Calculated properties

methylated a-SiO2 (SiOCH model) with 2.8 Si-CH3 and 1.4 OH per nm², reaction [C4H10O3P]* + Ru(PhEt)(Et-chd) → [C4H10O3P]Ru(PhEt)* + Et-chd (Ru(PhEt)(Et-chd) = (1-ethyl-1,4-cyclohexadiene)(ethylbenzene)ruthenium) at a full inhibitor layer of butylphosphonic acid (bound by BuPO3H2 + OH* → PC4H10O3* + H2O; 0.7 per nm²), 1.45 nm² supercell by optB88-vdW//r2SCAN+rVV10 (remark: not checked against measurements; from a constrained structure, not a true saddle; one patch of a glass that a learned potential made; the constraint may raise the top; the products lie above the transition state; the slab may have a lower form) -> transition-state energy (relative to the separated reactants) 1.62 eV